| Compound | Symmetry | System | Functional | Remark | Result | expt. |
|---|---|---|---|---|---|---|
| K3NbO2S2 | Fmm2 | - | r²SCAN | - | Debye temperature from elastic constants 213.0 K | - |
| Fe5Pt4Pd | P2/m | - | PET-OMat-S (machine-learned potential) | - | frequency of the lowest Γ-point optical mode (negative values denote imaginary frequencies) 67.10 1/cm | - |
| 2H-NbSe2 | - | P_Se defect, sublattice concentration 1/16 | revTPSS | doubtful: the cells may differ in a second way, such as a distortion that only some of them made, so their differences needn't come from the stated change | electronic density of states near the Fermi level (within about 0.4 eV) 0.570 states/eV per atom | - |
| (001)-oriented orthorhombic perovskite CaRuO3 surface | - | film thickness 10.6 Å | r²SCAN | doubtful: the result may have an error that comes from the set-up or the analysis | maximum site-projected spin moment 1.264 Bohr magnetons | - |
| InB2P2As | P3m1 | - | LDA | - | calculated VBM–CBM gap 0.0 eV | - |
| V5MnRu4 | P4/mmm | (101) surface, 11.5 Å film | WC | - | electronic density of states near the Fermi level (within about 0.2 eV) 0.899 states/eV per atom | - |
| Sc4As3Te | P63/mmc | - | PET-OMat-S (machine-learned potential) | - | bulk modulus 77 GPa | - |
| Sn2PtSe6 | R-3 | freestanding sheet, 2-layer-thick film | rev-vdW-DF2 | doubtful: two programs disagree under rev-vdW-DF2 | direction-averaged hole mass mh (harmonic mean) 2.279 m₀ | - |
| GeO2 | C2/m | (001) surface, 10.6 Å film | SOGGA | doubtful: it includes the strain energy of another functional's geometry | surface energy per unit area 0.6 J/m2 | - |
| ScOCl | - | Br_Cl defect in a sheet, sublattice concentration 1/8 | HSE06 | - | calculated widest gap in the density of states around EF 5.463 eV; calculated energy gap between occupied and unoccupied states 5.463 eV | - |
| Cu2Ni3Sn2 | Cm | (010) surface, 9.7 Å film | HISS | - | electronic density of states near the Fermi level (within about 0.2 eV) 0.358 states/eV per atom | - |
| Be3ZnSeTe3 | Pmm2 | - | PET-MAD-S 1.6 (machine-learned potential) | - | polycrystalline shear modulus in the Voigt-Reuss-Hill approximation 38.00 GPa; Hill Young's modulus EH 93.01 GPa; polycrystalline Poisson's ratio ν (Hill average) 0.224; polycrystalline longitudinal sound velocity 4.575 km s⁻¹; polycrystalline transverse sound velocity 2.729 km s⁻¹; Debye temperature from elastic constants 318.4 K | - |
| Ti2Os3RuSi2 | Pn-3m | - | WC | doubtful: it includes the strain energy of another functional's geometry | mixing enthalpy with respect to Fm-3m TiRu2Si and Fm-3m TiOs2Si 1.217 meV atom⁻¹ | - |
| CsAgSnCl6 | P312 | - | HSE06 | - | calculated widest gap in the density of states around EF 3.501 eV; calculated energy gap between occupied and unoccupied states 3.501 eV | - |
| ZnGa3Al12 | P4/mmm | neutral N_i defect, calculated in a cell of 32 atoms | r2SCAN+D3(BJ) | - | electronic density of states near the Fermi level (within about 0.4 eV) 0.348 states/eV per atom | - |
| AgCd2AlO4 | I-42m | Zn substituting for Cd, 1 in 8 | vdW-DF-cx | doubtful: it includes the strain energy of another functional's geometry | energy of substitution -1.0 eV | - |
| (11-20)-oriented hcp Au surface | - | film thickness 4.3 Å | r²SCAN | doubtful | surface energy per unit area 1.1 J/m2 | Au (Fm-3m): mean surface energy = 1.41 J/m² (at melting point, in vacuum, zero creep) |
| (100)-oriented SrMoNiP2 surface | I-4m2 | film thickness 3.9 Å | PBEsol+DMFT | - | largest local d moment surviving at long times in the paramagnet 1.133 Bohr magnetons; highest instantaneous on-site magnetic moment of the d electrons 2.052 Bohr magnetons | - |
| Zr2Co12P7 | P-6 | - | HSE06 | doubtful: the run may have ended in a false, metastable or unconverged electronic or spin state | electronic density of states near the Fermi level (within about 0.4 eV) 0.218 states/eV per atom; spin polarisation in the vicinity of the Fermi level 54.87 %; maximum site-projected spin moment 1.749 Bohr magnetons | - |
| In3Ga4PAs6 | Cm | - | SevenNet-l3i5 (machine-learned potential) | - | polycrystalline shear modulus in the Voigt-Reuss-Hill approximation 28.76 GPa; Hill Young's modulus EH 73.44 GPa; polycrystalline Poisson's ratio ν (Hill average) 0.277; Vickers hardness (empirical model) 4.343 GPa | - |
| (100)-oriented LaNi9In2 surface | P4/mbm | film thickness 8.2 Å | GGA-PBEsol | - | E_vac − EF 4.7 eV | - |
| In2GaAlSb4 | P-4m2 | B_Ga defect, sublattice concentration 1/4 | GGA-PBEsol | - | energy of substitution 1.9 eV | - |
| MnNi2S6 | C2/m | - | r2SCAN+rVV10 | - | unit-cell edge length a 11.25 Å; lattice constant b 3.320 Å; lattice parameter c 9.468 Å; crystallographic density Dx 3.823 g cm⁻³; mean nearest-neighbour distance 2.260 Å; interaxial angle β in the conventional cell 116.4 deg | - |
| Ga2AlN3 | C2221 | (110) surface, 8.5 Å film | HSE06 | - | ionization energy 6.1 eV | - |